Computed values

According to DD-r2SCANH, SbGaCl6 in C2 has an onset of strong absorption (10 per μm) of 5.118 eV, a reflectance at 589 nm of 10.77 %, a refractive index at 589 nm of 1.977, an extinction coefficient at 589 nm of 0.000, a refractive index at 193 nm of 1.774 and an extinction coefficient at 193 nm of 0.815.
According to rev-vdW-DF2, Pb2HgO2Cl2 in C2/m ((010) plane strained biaxially by +1.2%) has an onset of strong absorption (10 per μm) of 3.097 eV, a reflectance at 589 nm of 19.76 %, a refractive index at 589 nm of 2.600, an extinction coefficient at 589 nm of 0.000, a refractive index at 193 nm of 2.194 and an extinction coefficient at 193 nm of 1.655.
At the BEEF-vdW level, PbGe3Te4 in R3m (at 3 GPa) shows an onset of strong absorption (10 per μm) of 1.084 eV, a reflectance at 589 nm of 64.15 %, a refractive index at 589 nm of 5.102, an extinction coefficient at 589 nm of 4.437, a refractive index at 193 nm of 0.865 and an extinction coefficient at 193 nm of 1.732.
According to DFT (r2SCAN), PtC2O4 in P2_1/c has an onset of strong absorption (10 per μm) of 1.837 eV, a reflectance at 589 nm of 21.00 %, a refractive index at 589 nm of 2.078, an extinction coefficient at 589 nm of 1.024, a refractive index at 193 nm of 2.026 and an extinction coefficient at 193 nm of 0.913.
According to TASK, PbGe2Si5 in Pmm2 (at 4 GPa) (remark: doubtful: so small a gap may close between the k-points) has an onset of strong absorption (10 per μm) of 2.383 eV, a reflectance at 589 nm of 37.04 %, a refractive index at 589 nm of 4.093, an extinction coefficient at 589 nm of 0.254, a refractive index at 193 nm of 1.378 and an extinction coefficient at 193 nm of 2.888.
According to B3LYP, SnTiF6 in Fm-3m has an onset of strong absorption (10 per μm) of 5.788 eV, a reflectance at 589 nm of 5.402 %, a refractive index at 589 nm of 1.606, an extinction coefficient at 589 nm of 0.000, a refractive index at 193 nm of 2.058 and an extinction coefficient at 193 nm of 1.177.
At the BEEF-vdW level, PbMg2Cl6 in P-31m (+3.38% [1-100]/[11-20] shear strain) shows an onset of strong absorption (10 per μm) of 4.419 eV, a reflectance at 589 nm of 10.60 %, a refractive index at 589 nm of 1.966, an extinction coefficient at 589 nm of 0.000, a refractive index at 193 nm of 1.205 and an extinction coefficient at 193 nm of 0.517.
According to DFT (PBEsol), ordered In0.6Al0.4As in R3m has an onset of strong absorption (10 per μm) of 1.849 eV, a reflectance at 589 nm of 41.84 %, a refractive index at 589 nm of 4.367, an extinction coefficient at 589 nm of 1.110, a refractive index at 193 nm of 1.010 and an extinction coefficient at 193 nm of 2.409.
At the DFT (r2SCAN) level, La6IrO12 in R-3 ((0001) plane strained biaxially by +1%) shows an onset of strong absorption (10 per μm) of 1.787 eV, a reflectance at 589 nm of 24.73 %, a refractive index at 589 nm of 2.584, an extinction coefficient at 589 nm of 0.942, a refractive index at 193 nm of 2.411 and an extinction coefficient at 193 nm of 0.911.
At the HSE06+D3(BJ) level, sulphur trioxide in P2_1/c ((001) plane strained biaxially by +2%) shows an onset of strong absorption (10 per μm) of 8.344 eV, a reflectance at 589 nm of 5.622 %, a refractive index at 589 nm of 1.622, an extinction coefficient at 589 nm of 0.000, a refractive index at 193 nm of 1.791 and an extinction coefficient at 193 nm of 0.000.
At the DFT (r2SCAN) level, Pb3MoO6 in C2/m shows an onset of strong absorption (10 per μm) of 2.272 eV, a reflectance at 589 nm of 30.56 %, a refractive index at 589 nm of 3.456, an extinction coefficient at 589 nm of 0.231, a refractive index at 193 nm of 1.902 and an extinction coefficient at 193 nm of 1.241.
At the mBJ level, magnesium telluride in F-43m shows an onset of strong absorption (10 per μm) of 4.277 eV, a reflectance at 589 nm of 15.88 %, a refractive index at 589 nm of 2.325, an extinction coefficient at 589 nm of 0.000, a refractive index at 193 nm of 2.313 and an extinction coefficient at 193 nm of 2.092.
At the DD-RSH-CAM level, Mg6TiS8 in Fm-3m shows an onset of strong absorption (10 per μm) of 3.195 eV, a reflectance at 589 nm of 17.51 %, a refractive index at 589 nm of 2.439, an extinction coefficient at 589 nm of 0.000, a refractive index at 193 nm of 2.244 and an extinction coefficient at 193 nm of 0.395.
According to DFT (r2SCAN), Pb2CdSnS4 in Cmmm has an onset of strong absorption (10 per μm) of 1.710 eV, a reflectance at 589 nm of 44.93 %, a refractive index at 589 nm of 4.643, an extinction coefficient at 589 nm of 1.373, a refractive index at 193 nm of 1.085 and an extinction coefficient at 193 nm of 1.681.
According to DFT (r2SCAN), CsNaPo in P4/nmm has an onset of strong absorption (10 per μm) of 3.018 eV, a reflectance at 589 nm of 18.65 %, a refractive index at 589 nm of 2.514, an extinction coefficient at 589 nm of 0.116, a refractive index at 193 nm of 1.151 and an extinction coefficient at 193 nm of 1.332.
According to hybrid DFT (HSE06), Cu2SO3 in P2_1/c (+1.6% biaxial strain in (010), no Poisson relaxation) has an onset of strong absorption (10 per μm) of 3.707 eV, a reflectance at 589 nm of 13.32 %, a refractive index at 589 nm of 2.150, an extinction coefficient at 589 nm of 0.000, a refractive index at 193 nm of 1.960 and an extinction coefficient at 193 nm of 0.899.
According to SCAN, CsKSe in P4/nmm has an onset of strong absorption (10 per μm) of 3.507 eV, a reflectance at 589 nm of 12.36 %, a refractive index at 589 nm of 2.084, an extinction coefficient at 589 nm of 0.000, a refractive index at 193 nm of 1.241 and an extinction coefficient at 193 nm of 1.043.
According to hybrid DFT (HSE06), CuPN2 in I-42d ((001) plane strained biaxially by +1.2%) has an onset of strong absorption (10 per μm) of 4.822 eV, a reflectance at 589 nm of 14.63 %, a refractive index at 589 nm of 2.239, an extinction coefficient at 589 nm of 0.000, a refractive index at 193 nm of 2.581 and an extinction coefficient at 193 nm of 0.794.
At the DD-r2SCANH level, Ni2GeO4 in Fd-3m (at 5 GPa) shows an onset of strong absorption (10 per μm) of 4.362 eV, a reflectance at 589 nm of 11.60 %, a refractive index at 589 nm of 2.033, an extinction coefficient at 589 nm of 0.000, a refractive index at 193 nm of 2.563 and an extinction coefficient at 193 nm of 0.361.
At the DFT (r2SCAN) level, BaTiAs2O8 in P-3 shows an onset of strong absorption (10 per μm) of 3.803 eV, a reflectance at 589 nm of 11.54 %, a refractive index at 589 nm of 2.029, an extinction coefficient at 589 nm of 0.000, a refractive index at 193 nm of 2.177 and an extinction coefficient at 193 nm of 0.771.
At the DFT (PBEsol) level, ordered MgSe0.5S0.5 in Pmc2_1 shows an onset of strong absorption (10 per μm) of 4.212 eV, a reflectance at 589 nm of 16.18 %, a refractive index at 589 nm of 2.345, an extinction coefficient at 589 nm of 0.000, a refractive index at 193 nm of 2.135 and an extinction coefficient at 193 nm of 1.629.
At the DFT (r2SCAN) level, NaIF6 in R-3m shows an onset of strong absorption (10 per μm) of 4.076 eV, a reflectance at 589 nm of 6.681 %, a refractive index at 589 nm of 1.697, an extinction coefficient at 589 nm of 0.000, a refractive index at 193 nm of 1.593 and an extinction coefficient at 193 nm of 0.000.
At the hybrid DFT (HSE06) level, LaNa3S3 in R-3 shows an onset of strong absorption (10 per μm) of 4.346 eV, a reflectance at 589 nm of 12.73 %, a refractive index at 589 nm of 2.110, an extinction coefficient at 589 nm of 0.000, a refractive index at 193 nm of 1.928 and an extinction coefficient at 193 nm of 1.073.
According to DFT (r2SCAN), Cd2Zn3S4Te in R3m has an onset of strong absorption (10 per μm) of 3.044 eV, a reflectance at 589 nm of 21.29 %, a refractive index at 589 nm of 2.711, an extinction coefficient at 589 nm of 0.086, a refractive index at 193 nm of 2.109 and an extinction coefficient at 193 nm of 2.017.
According to hybrid DFT (HSE06), ordered Cd0.75Hg0.25S in R3m ((11-20) plane strained biaxially by +1%) has an onset of strong absorption (10 per μm) of 2.995 eV, a reflectance at 589 nm of 19.30 %, a refractive index at 589 nm of 2.517, an extinction coefficient at 589 nm of 0.326, a refractive index at 193 nm of 2.789 and an extinction coefficient at 193 nm of 1.130.
According to DFT (r2SCAN), CaTiP2O8 in C2/m has an onset of strong absorption (10 per μm) of 3.526 eV, a reflectance at 589 nm of 10.75 %, a refractive index at 589 nm of 1.976, an extinction coefficient at 589 nm of 0.000, a refractive index at 193 nm of 1.716 and an extinction coefficient at 193 nm of 0.443.
At the DFT (PBEsol) level, Pb2Hf2ZrO8 in C2/m (P = 15 GPa) shows an onset of strong absorption (10 per μm) of 3.692 eV, a reflectance at 589 nm of 17.97 %, a refractive index at 589 nm of 2.472, an extinction coefficient at 589 nm of 0.000, a refractive index at 193 nm of 2.541 and an extinction coefficient at 193 nm of 1.446.
At the rev-vdW-DF2 level, AuNCO in Pm (on the lattice of AgNCO) shows an onset of strong absorption (10 per μm) of 1.267 eV, a reflectance at 589 nm of 29.20 %, a refractive index at 589 nm of 2.976, an extinction coefficient at 589 nm of 1.003, a refractive index at 193 nm of 1.362 and an extinction coefficient at 193 nm of 1.719.
At the hybrid DFT (HSE06) level, PtTl2F6 in P-3m1 (under uniaxial strain of +3% in the [1-100] direction, other dimensions fixed) shows an onset of strong absorption (10 per μm) of 4.172 eV, a reflectance at 589 nm of 9.127 %, a refractive index at 589 nm of 1.866, an extinction coefficient at 589 nm of 0.000, a refractive index at 193 nm of 2.159 and an extinction coefficient at 193 nm of 0.067.
According to DFT (PBEsol), ordered CuBS1.5Se0.5 in Pc has an onset of strong absorption (10 per μm) of 2.725 eV, a reflectance at 589 nm of 30.93 %, a refractive index at 589 nm of 3.506, an extinction coefficient at 589 nm of 0.035, a refractive index at 193 nm of 2.717 and an extinction coefficient at 193 nm of 1.587.
At the DFT (r2SCAN) level, Pb2AlTaO6 in P4/mmm (on the lattice of Pb2FeTaO6) shows an onset of strong absorption (10 per μm) of 3.717 eV, a reflectance at 589 nm of 19.39 %, a refractive index at 589 nm of 2.574, an extinction coefficient at 589 nm of 0.000, a refractive index at 193 nm of 2.236 and an extinction coefficient at 193 nm of 1.744.
According to MGGAC, calcite-type aluminum orthoborate in R-3c has an onset of strong absorption (10 per μm) of 8.608 eV, a reflectance at 589 nm of 6.549 %, a refractive index at 589 nm of 1.688, an extinction coefficient at 589 nm of 0.000, a refractive index at 193 nm of 1.834 and an extinction coefficient at 193 nm of 0.000.